Simulation summary

gallium nitride, Co$_\text{Ga}$ defect, charge -1, spin 3/2, about C3v symmetry, nucleus: Co with 4 N at 2.02 to 2.03 Å, part of the defect and with the most spin / PBEsol on HSE06 geometries (remark: transition-metal guests' couplings missed their lab check; the orbital term is left out, and may be large) / ⁵⁹Co Fermi contact coupling constant -92.3 MHz / ⁵⁹Co dipolar hyperfine term A$_{dip}$ (A$_∥$ = A$_{iso}$ + 2A_dip) -2.33 MHz
monoclinic hafnium oxide, Co$_\text{Hf}$ defect, charge 0, spin 5/2, about C1 symmetry, nucleus: Co with 6 O at 1.85 to 2.14 Å, part of the defect and with the most spin / r²SCAN on HSE06 geometries (remark: transition-metal guests' couplings missed their lab check; a lower, rearranged state exists; the orbital term is left out, and may be large; in a test radical the isotropic part was over 25% off the all-electron value) / ⁵⁹Co Fermi contact coupling constant -116 MHz / ⁵⁹Co dipolar hyperfine term A$_{dip}$ (A$_∥$ = A$_{iso}$ + 2A_dip) 27.8 MHz
silicon, Co$_\text{i}$–B$_\text{Si}$, charge 0, spin 1, about C3v symmetry, nucleus: Co with 1 B at 2.17 Å and 9 Si at 2.44 to 2.79 Å, part of the defect and with the most spin / HSE06 (remark: transition-metal guests' couplings missed their lab check; the orbital term is left out, and may be large) / ⁵⁹Co Fermi contact coupling constant -129 MHz / ⁵⁹Co dipolar hyperfine term A$_{dip}$ (A$_∥$ = A$_{iso}$ + 2A_dip) 5.96 MHz